[r2SCAN+SOC] YZn3Al4 in P4/mmm: enthalpy of formation = -0.27 eV/atom
[r2SCAN+SOC] V6C3N2 in C2/m: enthalpy of formation = -0.90 eV/atom
[MACE-MPA-0 (machine-learned potential)] Li2BaS2 in I4/mmm: enthalpy of formation = -1.61 eV/atom
[mBEEF] Al4BNP4 in R3m: enthalpy of formation = -0.56 eV/atom
[BLYP] Cd2CoSn in P63/mmc (remark: doubtful: it includes the strain energy of another functional's geometry): enthalpy of formation = 0.26 eV/atom
[DFT-HSE06] Ca2BiBr in R-3m: enthalpy of formation = -1.42 eV/atom
[SOGGA] Sr3CaF8 in I4/mmm: enthalpy of formation = -3.89 eV/atom
[vdW-DF2] Ti2NbTe2 in I4/mmm: enthalpy of formation = -0.43 eV/atom
[vdW-DF2] Mg5S3Se2 in Cm: enthalpy of formation = -1.64 eV/atom
[DFT-r2SCAN] FrLiCdTeSe in C2221: enthalpy of formation = -1.13 eV/atom
[DFT-PBEsol] Zr4InC2Se in P-6m2: enthalpy of formation = -1.06 eV/atom
[DFT (LDA)] Co2Al3 in P-3m1: enthalpy of formation = -0.49 eV/atom
[DFT-PBEsol] Mn3NiAs in P-4m2 (remark: doubtful): enthalpy of formation = 0.53 eV/atom
[BEEF-vdW] ScPt6Al in P4/mmm: enthalpy of formation = -0.84 eV/atom
[mBEEF] Pt3Cu2 in R-3m: enthalpy of formation = -0.17 eV/atom
[WC] CsRb2BiF6 in R3 (remark: doubtful: it includes the strain energy of another functional's geometry): enthalpy of formation = -2.64 eV/atom